DFT results

Compound; Space group; Case; Functional; Result
LuOBr; Pmmn; using the ScOBr cell parameters; HSE06+D3(BJ); computed band gap 5.56 eV
W3VSe8; P-6m2; +1.6% biaxial strain in the (10-10) plane, other dimensions held; r2SCAN+D3(BJ); largest local magnetic moment (spin contribution) 1.095 Bohr magnetons
Mn2SbBi; R-3m; -; PBEsol+SOC; "density of states within about 0.2 eV of the Fermi energy 0.494 states/eV per atom; largest local magnetic moment (spin contribution) 3.854 Bohr magnetons; highest atom-resolved orbital moment mL in absolute value 0.067 Bohr magnetons"
Fe4PdPtB4; P4/m; spins ferromagnetic; DFT-PBEsol; ΔEf -0.20 eV/atom